Calculated properties

ferrous titanate in P1, #1 | r2SCAN+U | Ti–O nearest-neighbor distance: 1.86 Å | Fe–O nearest-neighbor distance: 2.03 Å
C20H20AsF6O4S8 in P-1 | r2SCAN+rVV10 | F-2p N(E_F) per eV per F atom: 0.00
LaAlSi2 in Pnma | r2SCAN | density of states at the Fermi energy: 0.43 per eV per atom
Ti5N2 in C2/c, #15 | r2SCAN | stiffness matrix element C44: 131 GPa | stiffness matrix element C55: 101 GPa | stiffness matrix element C66: 95.1 GPa | stiffness matrix element C15: 1.0 GPa | stiffness matrix element C25: 9.3 GPa | stiffness matrix element C35: -24.6 GPa